Calculated properties

## Pd3AgZn(001) slab in C2/m, 7.0 Å film
r2SCAN results
density of states within about 0.2 eV of the Fermi level: 0.410 states/eV per atom

## CaInAs in P4/nmm
WC results
density of states within about 0.2 eV of the Fermi level: 0.306 states/eV per atom

## PdNi4AlP in P4/mmm, Ga-on-Al substitution, 1 in 4
rMS-RPBEl results
density of states within about 0.4 eV of the Fermi level: 0.293 states/eV per atom

## Zr3W3N4 in C2
PBEsol results
energy of formation: -0.9 eV/atom